Simulation summary

DFT (r2SCAN) run on BaAlBO4 (P6_3, #173) finished: computed Eg = 5.18 eV
hybrid DFT (HSE06) run on ordered Ba0.75Ca0.25Se (P-3m1, #164) finished: computed direct band gap = 2.45 eV
hybrid DFT (HSE06) run on CaBeSbH (P3m1, #156) finished: ΔEf = -0.64 eV per atom
DFT (r2SCAN) run on Mg2NbNi3As3 (Imm2, #44) finished: volume per atom = 15.6 Å³/atom
vdW-DF3-opt2 run on LiCdCl3 (R-3m, #166) finished: magnetization M = 0.00 μ_B/atom
DFT (r2SCAN) run on NiBe4B (R3m, #160) finished: density = 3.89 g/cm³, cohesive energy (E_coh) = 4.53 eV per atom, Fermi-level density of states = 0.18 per eV per atom
DFT (r2SCAN) run on CrMoO4 (C2/m, #12) finished: magnetization M = 0.00 μ_B/atom
DFT-PBE run on ErPt2Si (R-3m, #166) finished: ΔEf = -1.03 eV per atom
DFT (r2SCAN) run on Ba2Fe5O8(BO3) (P3) finished: ΔEf = -2.18 eV per atom
hybrid DFT (HSE06) run on Al4TiO8 (C2/m, #12) finished: volume per atom = 10.1 Å³/atom
DFT-PBE run on silver dichloride (Pbca, #61) finished: density = 3.70 g/cm³, ΔE vs. competing phases = 20 meV per atom, cohesive energy (E_coh) = 2.16 eV per atom, Fermi-level density of states = 0.85 per eV per atom
DFT-PBEsol run on PtGaAl (F-43m, #216) finished: density = 9.42 g/cm³, Fermi-level density of states = 0.38 per eV per atom